Simulation summary

Calculations on a neutral O vacancy in cubic BaZrO3 [Pm-3m] with r²SCAN yield a vacancy-induced change in total magnetic moment of 0.00 μ_B.
Calculations on neutral V_O in Ba6YO7 [No. 148] with r2SCAN+rVV10 yield a vacancy-induced change in total magnetic moment of 0.00 μ_B.